Within r²SCAN+rVV10, BaSrNiCu [R3m] is found to have a permittivity at 633 nm (ε1) of -0.39 and a permittivity at 633 nm (ε2) of 14.

C$_{16}$H$_{13}$BrO [#2] was studied in HSE06 hybrid DFT, where its calculated band gap equals 3.24 eV.

Within r2SCAN meta-GGA, Pd2Zn3Al [C2/c] is found to have a quadrupole coupling size (Al) of 2.04 MHz and a highest NQR line (Al) of 0.605 MHz.

Hf$_2$N$_4$Sc$_3$ [#12] was studied in r2SCAN meta-GGA, where its unscreened plasma energy of free electrons equals 2.99 eV, its least unscreened plasma energy over polarisations equals 2.66 eV, its lowest plasmon equals 13.63 eV, its sunlight absorbed by an opaque piece equals 51 %, its daylight through a 10 nm film equals 32 % and its width of hyperbolic range equals 0.00 eV.

Within r²SCAN+U, BaBe$_2$F$_8$Mn [#12] is found to have a net moment of 0.42 μB/atom.

Within r2SCAN meta-GGA, EuO$_6$SbTi [#149] is found to have a sizes of spin moments (with spin-orbit coupling, Eu) of 5.94 μB and a net spin moment (with spin-orbit coupling) of 5.98 μB per formula unit.

Within r²SCAN+rVV10, CrO$_3$ [#62] is found to have a gap slope with pressure of -29.6 meV/GPa, a calculated gap slope with log volume of 0.53 eV, a calculated least direct gap slope with log volume of 0.98 eV and a hydrostatic bulk modulus of 17.8 GPa.

Within r2SCAN meta-GGA, VMoNi14 [P4/mmm] is found to have a net moment of 0.00 μB/atom.